Computed values

Calculations on AuPdO2 (space group P6_3/mmc) with DFT (PBEsol) yield an electronic density of states near the Fermi level (within about 0.4 eV) of 0.600 states/eV per atom. With TASK, we obtain for bromine incorporated on the oxygen sublattice (next to 2 Cu) in CuBa2O3 (space group Immm) (1 in 15) an electronic density of states near the Fermi level (within about 0.4 eV) of 0.098 states/eV per atom. Calculations on Y4CSeS2 (space group P2/m) with DFT (PBEsol) yield an electronic density of states near the Fermi level (within about 0.4 eV) of 0.281 states/eV per atom, a Voigt–Reuss–Hill shear modulus of 65.62 GPa, a modulus of elasticity (Hill average) of 161.5 GPa and a νH of 0.231. With r2SCAN meta-GGA, we obtain for silver incorporated on the cobalt sublattice in L21 GaCo2Fe (1 in 16) an electronic density of states near the Fermi level (within about 0.4 eV) of 0.348 states/eV per atom, a spin polarisation near the Fermi level of -2.02 %, a total magnetic moment per cell of 42.3 μ_B and a largest local magnetic moment (spin contribution) of 3.015 μ_B.